Relaxed structures from a DFT study of these cases:
- bis(ethylcyclopentadienyl)ruthenium adsorbed on a full inhibitor layer of (dimethylamino)dimethyl(3,3,3-trifluoropropyl)silane (bound by SiMe2(C2H4CF3)(NMe2) + H* → SiC5H10F3* + C2H7N; 2.1 per nm²) on amorphous SiO2 with 4.1 OH per nm²
- the reaction O-H* + Ru(EtCp)2 → O-Ru(EtCp)* + EtCpH (Ru(EtCp)2 = bis(ethylcyclopentadienyl)ruthenium) at a full inhibitor layer of (dimethylamino)dimethyl(3,3,3-trifluoropropyl)silane (bound by SiMe2(C2H4CF3)(NMe2) + H* → SiC5H10F3* + C2H7N; 2.1 per nm²) on amorphous SiO2 with 4.1 OH per nm²
- the reaction O-[C5H10F3Si]* + Ru(EtCp)2 → O-Ru(EtCp)* + [C5H10F3Si]EtCp (Ru(EtCp)2 = bis(ethylcyclopentadienyl)ruthenium) at a full inhibitor layer of (dimethylamino)dimethyl(3,3,3-trifluoropropyl)silane (bound by SiMe2(C2H4CF3)(NMe2) + H* → SiC5H10F3* + C2H7N; 2.1 per nm²) on amorphous SiO2 with 4.1 OH per nm²
- bis(ethylcyclopentadienyl)ruthenium adsorbed on a full inhibitor layer of (dimethylamino)dimethyl(3,3,3-trifluoropropyl)silane (bound by SiMe2(C2H4CF3)(NMe2) + H* → SiC5H10F3* + C2H7N; 2.1 per nm²), less one molecule per cell, on amorphous SiO2 with 4.1 OH per nm²
- the reaction O-H* + Ru(EtCp)2 → O-Ru(EtCp)* + EtCpH (Ru(EtCp)2 = bis(ethylcyclopentadienyl)ruthenium) at a full inhibitor layer of (dimethylamino)dimethyl(3,3,3-trifluoropropyl)silane (bound by SiMe2(C2H4CF3)(NMe2) + H* → SiC5H10F3* + C2H7N; 2.1 per nm²), less one molecule per cell, on amorphous SiO2 with 4.1 OH per nm²
- the reaction O-[C5H10F3Si]* + Ru(EtCp)2 → O-Ru(EtCp)* + [C5H10F3Si]EtCp (Ru(EtCp)2 = bis(ethylcyclopentadienyl)ruthenium) at a full inhibitor layer of (dimethylamino)dimethyl(3,3,3-trifluoropropyl)silane (bound by SiMe2(C2H4CF3)(NMe2) + H* → SiC5H10F3* + C2H7N; 2.1 per nm²), less one molecule per cell, on amorphous SiO2 with 4.1 OH per nm²

They can include metastable forms and reference structures, such as a clean host or a free molecule. Learned potentials proposed many of the starting structures, and made any amorphous part.

A slab (C17F6H38O60RuSi31), relaxed in r2SCAN+rVV10 with the first 34 atoms held:
153
Lattice="12.0481 0 0 -0.1842 12.0409 0 0 0 32.5" pbc="T T F"
H 6.495 8.504 6
H 1.397 2.37 6.221
H 5.891 4.253 6.189
H 11.44 11.547 6.236
O 0.269 11.591 6.618
O 0.771 2.226 6.933
O 8.161 3.645 7.092
H 10.633 4.226 7.212
Si 6.606 3.958 7.436
Si 6.571 8.685 7.449
Si 0.771 0.764 7.654
O 7.192 10.182 7.744
H 2.94 4.14 7.884
Si 9.444 3.98 8.027
O 5.941 2.668 8.148
O 7.549 7.546 8.092
O 5.076 8.57 8.086
O 2.237 0.405 8.21
O 6.488 5.182 8.481
O 9.145 0.083 8.704
O 11.695 0.874 8.784
O 9.067 5.368 8.81
O 3.884 10.753 8.875
O 9.703 2.679 8.951
Si 7.654 6.183 8.968
Si 7.948 10.878 9.001
Si 3.326 0.06 9.347
Si 10.2 1.178 9.301
Si 4.285 9.267 9.312
O 8.806 9.659 9.647
O 2.968 8.441 9.835
O 6.863 11.426 10.101
O 5.329 9.28 10.562
O 2.308 11.819 10.685
Si 3.021 4.298 9.332
O 3.029 5.893 9.47
O 4.476 1.161 9.662
Si 5.37 2.512 9.667
O 4.39 3.743 9.993
O 1.809 3.6 10.153
O 7.312 6.454 10.523
Si 2.85 7.023 10.58
O 6.557 2.625 10.787
O 10.344 1.086 10.901
Si 9.184 9.471 11.218
O 1.408 6.793 11.28
O 11.739 3.258 11.548
O 10.664 10.015 11.471
O 4.13 7.041 11.591
Si 1.309 3.319 11.672
O 9.002 7.962 11.739
Si 7.094 11.491 11.707
Si 10.486 2.326 11.931
O 9.067 3.163 11.864
Si 4.965 8.408 11.921
O 7.987 0.852 12.015
Si 7.608 2.414 12.005
Si 7.658 7.08 11.967
Si 1.997 0.296 12.13
O 8.144 10.339 12.11
O 1.971 1.929 12.213
O 0.301 11.837 12.319
O 6.403 7.971 12.518
O 1.688 4.583 12.641
Si 1.151 6.125 12.745
O 5.852 11.378 12.736
Si 11.43 10.601 12.766
O 3.994 9.278 12.867
O 7.944 5.954 13.069
O 11.679 6.167 13.307
O 0.291 9.369 13.27
O 2.718 11.618 13.265
O 10.769 1.802 13.422
O 7.072 2.734 13.496
H 5.06 5.338 13.616
O 1.929 7.17 13.735
H 9.344 3.879 13.805
O 10.365 11.212 13.846
Si 3.352 10.291 13.962
Si 1.134 8.476 14.336
H 7.87 10.223 14.286
Si 5.929 11.329 14.396
Si 10.301 0.671 14.48
C 4.794 5.007 14.623
Si 8.503 5.759 14.584
H 4.981 3.934 14.684
O 9.151 4.263 14.668
H 3.72 5.169 14.745
O 8.745 0.983 14.771
Si 7.38 1.867 14.868
Si 11.283 6.493 14.891
O 9.688 6.829 14.892
O 2.269 9.493 14.875
O 7.123 10.357 14.879
O 4.528 10.76 14.943
O 6.201 0.779 14.994
H 5.457 8.19 14.977
O 0.03 7.871 15.351
O 7.355 5.875 15.694
O 11.168 0.794 15.819
O 11.723 5.262 15.806
Si 5.702 5.95 15.939
C 5.227 7.739 15.943
H 4.159 7.869 16.132
O 7.314 2.783 16.192
H 7.928 3.526 16.165
H 10.048 9.914 16.646
H 0.793 10.583 16.558
H 5.774 8.319 16.69
H 1.691 0.031 17.129
H 8.813 11.074 17.137
Si 11.268 0.029 17.286
C 9.817 10.706 17.364
C 0.749 11.32 17.367
C 5.351 5.192 17.616
H 5.857 4.225 17.679
H 4.276 4.979 17.653
Ru 11.133 5.168 17.655
H 8.937 6.913 17.794
F 1.926 8.621 17.77
F 3.342 10.235 18.065
C 9.666 6.419 18.421
H 11.413 7.84 18.409
H 9.777 10.252 18.358
H 9.984 1.738 18.504
H 11.701 2.144 18.483
C 10.991 1.319 18.593
C 2.236 9.669 18.571
C 1.086 10.635 18.691
C 5.729 6.08 18.799
H 6.789 6.35 18.784
C 10.975 6.913 18.752
H 5.159 7.012 18.8
H 8.66 4.478 18.962
C 9.52 5.128 19.042
H 0.247 10.052 19.082
H 1.607 6.547 19.384
H 1.358 11.362 19.46
H 11.095 0.915 19.603
C 11.639 5.918 19.559
C 10.717 4.841 19.752
F 2.571 9.142 19.771
C 5.481 5.424 20.128
C 0.979 6.006 20.097
H 1.395 4.999 20.187
H 10.933 3.923 20.278
F 6.193 4.284 20.276
F 4.181 5.094 20.3
F 5.817 6.229 21.156
H 0.627 7.723 21.382
C 1.022 6.709 21.456
H 2.049 6.772 21.818
H 0.428 6.169 22.195

A molecule (C12F3H19Si), relaxed in r2SCAN+rVV10:
35
C12F3H19Si
Si 0.076 -0.284 -1.057
C 0.032 -1.109 -2.736
H 1.03 -1.155 -3.179
H -0.61 -0.561 -3.428
H -0.345 -2.132 -2.668
C 0.437 1.537 -1.226
H 1.252 1.715 -1.931
H -0.447 2.058 -1.598
H 0.71 1.99 -0.271
F 3.849 -1.2 1.588
C 3.884 -1.551 0.285
F 5.124 -1.268 -0.164
F 3.746 -2.892 0.238
C 2.828 -0.843 -0.52
C 1.411 -1.14 -0.032
H 3.055 0.224 -0.461
H 2.973 -1.15 -1.558
H 1.229 -2.219 -0.069
H 1.322 -0.849 1.017
C -1.608 -0.529 -0.175
C -1.761 0.472 0.921
C -0.971 0.463 2.189
C -1.464 1.451 3.236
C -2.704 1.373 0.535
C -3.246 0.993 -0.749
C -2.649 -0.15 -1.164
H -1.622 -1.576 0.148
H -0.972 -0.552 2.606
H 0.084 0.678 1.972
H -1.387 2.478 2.874
H -0.873 1.375 4.149
H -2.509 1.264 3.489
H -3.014 2.242 1.098
H -4.013 1.538 -1.283
H -2.849 -0.692 -2.077

A slab (C24F6H48O60RuSi31), relaxed in r2SCAN+rVV10 with the first 34 atoms held:
170
Lattice="12.0481 0 0 -0.1842 12.0409 0 0 0 30" pbc="T T F"
H 6.495 8.504 6
H 1.397 2.37 6.221
H 5.891 4.253 6.189
H 11.44 11.547 6.235
O 0.269 11.591 6.618
O 0.771 2.226 6.933
O 8.161 3.645 7.092
H 10.633 4.226 7.212
Si 6.606 3.958 7.436
Si 6.571 8.685 7.449
Si 0.771 0.764 7.654
O 7.192 10.182 7.744
H 2.94 4.14 7.884
Si 9.444 3.98 8.027
O 5.941 2.668 8.148
O 7.549 7.546 8.092
O 5.076 8.57 8.086
O 2.237 0.405 8.21
O 6.488 5.182 8.481
O 9.145 0.083 8.704
O 11.695 0.874 8.784
O 9.067 5.368 8.81
O 3.884 10.753 8.875
O 9.703 2.679 8.951
Si 7.654 6.183 8.968
Si 7.948 10.878 9.001
Si 3.326 0.06 9.346
Si 10.2 1.178 9.301
Si 4.285 9.267 9.312
O 8.806 9.659 9.647
O 2.968 8.441 9.835
O 6.863 11.426 10.101
O 5.329 9.28 10.562
O 2.308 11.819 10.685
Si 3.013 4.296 9.329
O 3.012 5.893 9.462
O 4.47 1.164 9.658
Si 5.361 2.516 9.664
O 4.381 3.748 9.988
O 1.802 3.599 10.152
O 7.313 6.456 10.52
Si 2.852 7.023 10.572
O 6.533 2.628 10.788
O 10.347 1.094 10.902
Si 9.176 9.479 11.224
O 1.407 6.798 11.276
O 11.724 3.279 11.541
O 10.649 10.026 11.51
O 4.134 7.036 11.577
Si 1.291 3.311 11.664
Si 7.081 11.503 11.706
O 9.04 3.171 11.762
O 9.003 7.967 11.751
Si 10.452 2.36 11.921
Si 4.978 8.397 11.922
O 7.957 0.866 12.03
Si 7.604 2.439 11.991
Si 7.674 7.06 11.966
Si 1.998 0.287 12.133
O 8.132 10.347 12.113
O 1.954 1.924 12.216
O 0.305 11.828 12.33
O 6.41 7.936 12.524
O 1.673 4.579 12.643
Si 1.148 6.125 12.731
O 5.828 11.36 12.717
Si 11.418 10.619 12.802
O 4.011 9.24 12.898
O 7.988 5.903 13.033
O 2.724 11.575 13.24
O 11.672 6.157 13.302
O 0.261 9.369 13.316
O 10.761 1.824 13.404
H 5.2 5.582 13.376
O 7.074 2.784 13.482
O 1.914 7.166 13.737
O 10.384 11.249 13.897
Si 3.362 10.275 13.97
H 4.875 4.087 14.25
H 7.828 10.205 14.177
C 4.812 5.175 14.311
H 3.758 5.455 14.362
Si 1.132 8.481 14.351
Si 5.925 11.331 14.376
Si 10.286 0.724 14.487
Si 8.563 5.617 14.519
O 9.3 4.165 14.557
O 8.719 0.977 14.748
Si 7.377 1.886 14.833
F 3.643 1.953 14.785
O 7.13 10.346 14.827
O 6.207 0.784 14.945
Si 11.27 6.508 14.861
O 9.671 6.753 14.914
O 2.279 9.475 14.895
H 1.481 3.283 15.014
H 10.148 4.111 15.017
O 4.535 10.753 14.951
H 5.898 8.256 15.322
O 0.044 7.824 15.365
O 7.363 5.596 15.592
F 2.078 0.844 15.799
O 11.135 1.001 15.826
O 11.665 5.237 15.777
Si 5.713 5.831 15.791
C 2.85 1.95 15.876
C 2.042 3.216 15.95
H 2.766 4.035 15.95
H 4.329 7.848 16.02
H 7.564 3.713 16.071
C 5.401 7.635 16.07
H 9.592 10.082 16.089
O 7.307 2.786 16.166
H 0.12 10.87 16.49
H 10.948 0.471 16.627
F 3.652 1.785 16.948
H 0.371 2.47 17.05
H 5.151 3.784 17.035
H 2.188 6.39 17.009
H 5.757 7.969 17.048
C 10.204 9.874 16.955
C 1.105 3.272 17.152
C 11.557 10.292 17.167
C 5.238 4.838 17.309
Si 0.226 4.912 17.304
H 7.146 11.318 17.31
H 4.242 5.173 17.621
H 8.431 7.513 17.61
H 6.624 0.842 17.73
H 8.985 1.432 17.789
C 1.421 6.255 17.777
H 7.695 9.083 17.822
H 0.916 7.214 17.908
H 5.504 11.415 17.967
C 6.509 11.837 18.031
H 1.666 3.091 18.077
H 10.075 4.103 18.087
C 9.791 9.083 18.072
H 7.208 4.633 18.218
C 8.46 8.419 18.233
C 10.81 4.828 18.447
C -0.064 9.77 18.422
C 6.204 4.975 18.481
H 10.324 5.807 18.509
C 9.392 0.977 18.681
H 1.927 6.002 18.713
H 11.47 1.822 18.794
H 6.292 6.009 18.82
Ru 10.287 11.105 18.761
H 0.91 9.908 18.867
C 10.9 9.026 18.98
C 10.705 1.19 19.214
F 5.75 2.842 19.412
C 7.072 11.709 19.439
H 11.09 4.531 19.461
C 8.686 0.092 19.557
C 5.782 4.163 19.675
C 8.135 8.062 19.68
H 7.087 7.781 19.796
H 6.975 10.681 19.799
H 10.911 8.515 19.931
H 8.742 7.227 20.037
H 6.66 0.285 20.124
F 4.547 4.503 20.112
H 8.324 8.915 20.335
C 10.819 0.438 20.42
C 9.396 11.801 20.625
F 6.624 4.337 20.716
H 11.686 0.392 21.061
H 9.161 11.151 21.455

A slab (C24F6H48O60RuSi31), relaxed in r2SCAN+rVV10 with the first 34 atoms held:
170
Lattice="12.0481 0 0 -0.1842 12.0409 0 0 0 30" pbc="T T F"
H 6.495 8.504 6
H 1.397 2.37 6.221
H 5.891 4.253 6.189
H 11.44 11.547 6.236
O 0.269 11.591 6.618
O 0.771 2.226 6.933
O 8.161 3.645 7.092
H 10.633 4.226 7.212
Si 6.606 3.958 7.436
Si 6.571 8.685 7.449
Si 0.771 0.764 7.654
O 7.192 10.182 7.744
H 2.94 4.14 7.884
Si 9.444 3.98 8.027
O 5.941 2.668 8.148
O 7.549 7.546 8.092
O 5.076 8.57 8.086
O 2.237 0.405 8.21
O 6.488 5.182 8.481
O 9.145 0.083 8.704
O 11.695 0.874 8.784
O 9.067 5.368 8.81
O 3.884 10.753 8.875
O 9.703 2.679 8.951
Si 7.654 6.183 8.968
Si 7.948 10.878 9.001
Si 3.326 0.06 9.346
Si 10.2 1.178 9.301
Si 4.285 9.267 9.312
O 8.806 9.659 9.647
O 2.968 8.441 9.835
O 6.863 11.426 10.101
O 5.329 9.28 10.562
O 2.308 11.819 10.685
Si 3.026 4.301 9.334
O 3.02 5.896 9.476
O 4.473 1.164 9.662
Si 5.37 2.512 9.667
O 4.396 3.748 9.991
O 1.818 3.603 10.161
O 7.317 6.457 10.523
Si 2.847 7.027 10.586
O 6.557 2.619 10.787
O 10.342 1.074 10.897
Si 9.187 9.478 11.218
O 1.405 6.794 11.295
O 11.74 3.253 11.531
O 10.663 10.03 11.479
O 4.13 7.047 11.59
Si 1.308 3.317 11.674
O 9.013 7.966 11.738
Si 7.091 11.486 11.709
O 9.07 3.154 11.848
Si 10.491 2.317 11.92
Si 4.97 8.41 11.927
O 7.987 0.845 12.02
Si 7.61 2.406 12.002
Si 7.668 7.085 11.965
Si 2.007 0.295 12.134
O 8.146 10.339 12.111
O 1.975 1.931 12.222
O 0.309 11.846 12.323
O 6.409 7.966 12.517
O 1.664 4.58 12.658
O 5.85 11.371 12.737
Si 1.137 6.128 12.759
Si 11.438 10.61 12.771
O 4 9.266 12.887
O 7.967 5.956 13.059
H 5.18 5.554 13.341
O 11.665 6.16 13.334
O 0.305 9.374 13.258
O 2.725 11.602 13.257
O 10.783 1.792 13.402
O 7.089 2.738 13.495
H 9.322 3.861 13.641
O 1.915 7.17 13.754
O 10.398 11.222 13.875
Si 3.359 10.289 13.977
H 4.972 4.023 14.196
C 4.837 5.104 14.273
H 3.764 5.302 14.346
Si 1.129 8.492 14.344
H 7.911 10.244 14.333
Si 5.942 11.314 14.4
Si 10.32 0.687 14.497
O 9.277 4.226 14.534
Si 8.533 5.674 14.555
O 8.775 1.002 14.797
Si 7.404 1.876 14.873
Si 11.267 6.518 14.905
O 2.267 9.499 14.892
O 7.111 10.304 14.865
O 6.247 0.761 14.989
O 9.666 6.77 14.962
O 4.537 10.758 14.954
F 3.439 1.924 15.085
H 1.106 3.075 15.248
O 0.009 7.891 15.344
H 5.791 8.217 15.343
O 7.347 5.628 15.64
O 11.771 5.324 15.837
Si 5.678 5.78 15.783
H 0.014 0.609 15.933
O 11.14 0.874 15.865
H 2.38 3.989 16.034
H 4.218 7.748 16
F 1.907 0.743 16.072
C 2.616 1.922 16.149
H 7.614 3.708 16.11
C 5.295 7.569 16.07
H 10.037 10.054 16.137
O 7.297 2.799 16.177
C 1.716 3.127 16.154
H 5.08 3.695 16.91
H 7.834 8.763 16.982
H 5.615 7.895 17.063
C 9.884 9.643 17.123
F 3.375 1.819 17.246
C 5.122 4.737 17.234
H 7.267 0.416 17.426
C 0.846 3.256 17.403
Si 11.901 4.856 17.427
H 0.16 2.407 17.47
H 9.651 3.859 17.484
H 4.09 5.041 17.456
C 8.72 8.949 17.572
H 9.758 1.362 17.817
H 1.752 6.373 17.898
H 5.771 10.103 17.873
H 4.896 11.633 17.88
H 9.624 5.552 18.024
C 10.179 4.61 18.078
C 10.816 9.682 18.204
H 11.796 10.138 18.184
C 7.839 0.337 18.335
H 1.477 3.229 18.298
H 6.995 4.548 18.331
C 0.769 6.188 18.342
H 0.212 7.128 18.321
C 5.954 4.832 18.507
C 5.138 10.754 18.481
C 9.152 0.853 18.55
H 4.202 10.233 18.69
Ru 9.002 10.728 18.797
H 5.955 5.843 18.919
C 8.919 8.552 18.936
H 10.169 4.273 19.118
F 5.484 2.625 19.239
C 10.225 9.011 19.321
H 0.928 5.912 19.388
H 6.945 7.969 19.412
C 7.207 11.744 19.537
C 5.443 3.923 19.592
H 8.125 6.679 19.551
C 7.961 7.745 19.755
C 5.854 11.145 19.768
C 9.531 0.538 19.891
F 4.156 4.198 19.916
H 10.683 8.876 20.289
H 5.241 11.872 20.315
H 10.47 0.785 20.363
H 5.955 10.276 20.427
C 8.263 11.87 20.496
F 6.164 4.05 20.724
C 8.061 7.979 21.257
H 7.909 9.034 21.488
H 8.236 11.501 21.511
H 9.043 7.691 21.636
H 7.316 7.389 21.793

A slab (C24F6H48O60RuSi31), relaxed in r2SCAN+rVV10 with the first 34 atoms held:
170
Lattice="12.0481 0 0 -0.1842 12.0409 0 0 0 30" pbc="T T F"
H 6.495 8.504 6
H 1.397 2.37 6.221
H 5.891 4.253 6.189
H 11.44 11.547 6.235
O 0.269 11.591 6.618
O 0.771 2.226 6.933
O 8.161 3.645 7.092
H 10.633 4.226 7.212
Si 6.606 3.958 7.436
Si 6.571 8.685 7.449
Si 0.771 0.764 7.654
O 7.192 10.182 7.744
H 2.94 4.14 7.884
Si 9.444 3.98 8.027
O 5.941 2.668 8.148
O 7.549 7.546 8.092
O 5.076 8.57 8.086
O 2.237 0.405 8.21
O 6.488 5.182 8.481
O 9.145 0.083 8.704
O 11.695 0.874 8.784
O 9.067 5.368 8.81
O 3.884 10.753 8.875
O 9.703 2.679 8.951
Si 7.654 6.183 8.968
Si 7.948 10.878 9.001
Si 3.326 0.06 9.346
Si 10.2 1.178 9.301
Si 4.285 9.267 9.312
O 8.806 9.659 9.647
O 2.968 8.441 9.835
O 6.863 11.426 10.101
O 5.329 9.28 10.562
O 2.308 11.819 10.685
Si 3.016 4.298 9.329
O 3.029 5.894 9.457
O 4.471 1.163 9.658
Si 5.362 2.514 9.664
O 4.381 3.744 9.99
O 1.803 3.609 10.155
O 7.312 6.457 10.52
Si 2.856 7.021 10.567
O 6.533 2.625 10.787
O 10.344 1.094 10.901
Si 9.173 9.478 11.224
O 1.407 6.791 11.26
O 11.726 3.276 11.537
O 10.647 10.027 11.504
O 4.131 7.038 11.582
Si 1.292 3.316 11.667
Si 7.081 11.505 11.705
O 9.039 3.177 11.757
O 8.997 7.967 11.754
Si 10.45 2.363 11.914
Si 4.974 8.401 11.922
O 7.958 0.867 12.034
Si 7.606 2.441 11.989
Si 7.669 7.057 11.969
Si 1.997 0.293 12.132
O 8.13 10.347 12.112
O 1.962 1.929 12.213
O 0.303 11.836 12.326
O 6.404 7.935 12.527
O 1.669 4.582 12.646
Si 1.145 6.128 12.719
O 5.826 11.361 12.713
Si 11.413 10.624 12.794
O 4 9.256 12.884
O 7.988 5.898 13.032
O 11.663 6.174 13.272
O 0.26 9.38 13.309
O 2.718 11.602 13.261
O 10.74 1.834 13.401
H 4.978 5.54 13.42
O 7.081 2.788 13.482
O 1.913 7.173 13.719
O 10.371 11.252 13.884
Si 3.357 10.283 13.968
H 7.829 10.221 14.177
H 4.92 4.018 14.316
Si 1.131 8.484 14.338
C 4.74 5.092 14.386
Si 5.92 11.337 14.373
Si 10.283 0.726 14.481
Si 8.535 5.637 14.535
O 9.24 4.168 14.645
H 3.669 5.242 14.551
O 8.718 0.984 14.767
Si 7.369 1.887 14.832
Si 11.27 6.51 14.837
O 7.133 10.367 14.829
O 6.184 0.799 14.927
O 9.673 6.751 14.906
O 2.276 9.478 14.888
O 4.535 10.75 14.948
H 10.136 4.131 15.009
H 5.766 8.236 15.239
O 0.045 7.82 15.348
O 7.325 5.675 15.586
O 11.682 5.231 15.731
O 11.171 0.999 15.795
Si 5.676 5.835 15.804
H 2.083 3.559 15.984
C 5.322 7.639 16.038
H 4.247 7.839 16.048
H 7.726 3.623 16.131
H 9.487 9.902 16.089
O 7.27 2.776 16.174
H 0.683 2.567 16.343
H 0.008 10.778 16.27
H 11.038 0.44 16.588
F 3.785 1.641 16.604
C 1.37 3.3 16.779
H 2.281 6.444 16.878
C 10.162 9.753 16.919
H 5.736 8.018 16.977
C 11.509 10.223 17.017
F 2.019 0.471 17.056
H 5.179 3.803 17.072
Si 0.406 4.853 17.166
C 5.239 4.861 17.342
H 7.131 11.146 17.366
H 8.909 1.298 17.64
C 2.854 1.412 17.551
H 4.233 5.178 17.639
C 1.543 6.239 17.659
H 6.575 0.663 17.755
H 0.991 7.162 17.848
H 8.523 7.381 17.772
C 2.124 2.669 17.949
H 7.745 8.923 18.037
H 10.34 3.928 18.081
C 9.857 9.004 18.098
H 5.522 11.219 18.107
C 6.513 11.675 18.097
H 7.214 4.742 18.255
C -0.004 9.775 18.259
H 11.427 1.806 18.444
H 2.876 3.341 18.37
C 11.096 4.642 18.42
C 8.57 8.294 18.383
C 9.381 0.909 18.529
C 6.194 5.035 18.516
F 3.487 0.855 18.604
H 10.604 5.608 18.572
H 2.086 5.979 18.572
H 0.996 9.962 18.619
Ru 10.332 11.074 18.654
H 1.453 2.388 18.766
H 6.232 6.071 18.859
C 11.028 9.025 18.925
C 10.717 1.183 18.961
F 5.793 2.881 19.423
H 11.457 4.3 19.392
C 8.756 0.064 19.498
C 7.153 11.629 19.479
C 5.801 4.199 19.703
C 8.389 7.942 19.855
H 11.126 8.557 19.892
H 7.114 10.614 19.885
F 4.557 4.507 20.148
H 7.388 7.557 20.055
H 6.754 0.212 20.167
C 10.927 0.515 20.204
H 9.101 7.178 20.175
H 8.542 8.823 20.481
C 9.538 11.863 20.527
F 6.64 4.378 20.743
H 11.829 0.535 20.794
H 9.372 11.266 21.412

A slab (C10F6H30O60Si31), relaxed in r2SCAN+rVV10 with the first 34 atoms held:
137
Lattice="12.0481 0 0 -0.1842 12.0409 0 0 0 27.5" pbc="T T F"
H 6.495 8.504 6
H 1.397 2.37 6.221
H 5.891 4.253 6.189
H 11.44 11.547 6.235
O 0.269 11.591 6.618
O 0.771 2.226 6.933
O 8.161 3.645 7.092
H 10.633 4.226 7.212
Si 6.606 3.958 7.436
Si 6.571 8.685 7.449
Si 0.771 0.764 7.654
O 7.192 10.182 7.743
H 2.94 4.14 7.884
Si 9.444 3.98 8.027
O 5.941 2.668 8.148
O 7.549 7.546 8.092
O 5.076 8.57 8.086
O 2.237 0.405 8.21
O 6.488 5.182 8.481
O 9.145 0.083 8.704
O 11.695 0.874 8.784
O 9.067 5.368 8.81
O 3.884 10.753 8.875
O 9.703 2.679 8.951
Si 7.654 6.183 8.968
Si 7.948 10.878 9
Si 3.326 0.06 9.347
Si 10.2 1.178 9.301
Si 4.285 9.267 9.312
O 8.806 9.659 9.647
O 2.968 8.441 9.835
O 6.863 11.426 10.101
O 5.329 9.28 10.562
O 2.308 11.819 10.685
Si 3.015 4.298 9.331
O 3.01 5.894 9.469
O 4.468 1.166 9.658
Si 5.364 2.515 9.667
O 4.384 3.749 9.988
O 1.805 3.603 10.158
O 7.314 6.456 10.52
Si 2.852 7.025 10.578
O 6.529 2.62 10.799
O 10.348 1.091 10.9
Si 9.178 9.477 11.221
O 1.41 6.802 11.292
O 11.724 3.278 11.542
O 10.657 10.021 11.491
O 4.133 7.039 11.583
Si 1.289 3.315 11.667
O 9.007 7.965 11.747
Si 7.088 11.5 11.709
O 9.04 3.17 11.755
Si 10.45 2.358 11.916
Si 4.98 8.4 11.923
O 7.963 0.862 12.043
Si 7.607 2.435 12
Si 7.676 7.062 11.965
Si 2 0.291 12.131
O 8.144 10.35 12.108
O 1.955 1.927 12.22
O 0.306 11.835 12.331
O 6.412 7.938 12.52
O 1.665 4.578 12.655
Si 1.146 6.127 12.745
O 5.838 11.36 12.724
Si 11.423 10.613 12.781
O 4.008 9.247 12.894
O 7.988 5.904 13.032
O 2.723 11.587 13.245
H 5.215 5.491 13.327
O 11.67 6.167 13.317
O 0.281 9.37 13.284
O 10.756 1.81 13.394
O 7.101 2.785 13.498
O 1.909 7.164 13.759
O 10.389 11.233 13.884
Si 3.368 10.284 13.968
H 4.869 4.042 14.268
C 4.816 5.132 14.276
H 3.764 5.423 14.306
Si 1.133 8.493 14.344
H 7.944 10.335 14.383
Si 5.938 11.337 14.386
Si 10.301 0.706 14.485
Si 8.559 5.62 14.519
O 9.313 4.177 14.55
O 8.758 1.002 14.807
O 6.229 0.793 14.947
F 3.521 1.906 14.876
Si 7.398 1.9 14.861
Si 11.257 6.536 14.869
O 9.658 6.766 14.916
O 2.277 9.488 14.89
O 7.114 10.344 14.87
O 4.539 10.765 14.947
H 10.145 4.128 15.04
H 1.289 3.191 15.095
H 5.863 8.228 15.138
O 0.019 7.871 15.359
O 7.353 5.584 15.586
Si 5.701 5.84 15.745
O 11.659 5.282 15.807
H 0.004 0.671 15.892
F 1.951 0.805 15.895
O 11.12 0.906 15.861
H 2.612 4.013 15.904
C 2.731 1.936 15.96
C 1.901 3.188 16.001
C 5.415 7.656 15.952
H 4.345 7.878 15.971
H 7.534 3.734 16.101
O 7.292 2.803 16.185
H 5.849 8.04 16.879
F 3.511 1.785 17.036
H 5.122 3.835 17.039
H 2.154 6.43 17.071
H 0.296 2.524 17.291
C 1.043 3.322 17.256
C 5.146 4.904 17.266
Si 0.175 4.975 17.357
H 4.111 5.212 17.455
C 1.37 6.319 17.826
H 0.875 7.287 17.924
H 1.668 3.214 18.15
H 10.044 4.126 18.137
H 6.983 4.741 18.42
C 10.747 4.891 18.479
C 5.968 5.131 18.53
H 10.22 5.848 18.513
H 1.856 6.087 18.777
H 6.047 6.19 18.789
F 5.255 3.111 19.544
H 11.038 4.636 19.501
C 5.365 4.439 19.723
F 4.117 4.899 19.991
F 6.096 4.632 20.838
